| Compound | Case | Theory | Remark | Final-state partial charge on O from Bader analysis, including the charge of the core hole [e] |
|---|---|---|---|---|
| (0001)-oriented hexagonal La2O3 with a hydroxylated surface carrying 10.0 OH sites per nm² | surface O atom (bonded to 3 La, and to Al of the adsorbate; 0.3 Å below the adsorbate-free surface's top heavy atom) beside the adsorbed product of the step O-H* + AlCl3 → O-AlCl2* + HCl, 0.83 nm⁻² coverage | r²SCAN on r²SCAN+rVV10 geometries | one of several forms of this termination; the surface is metastable, as it has a lower form; the product may have lower forms; a little less sure, as it converged slowly | -0.88 |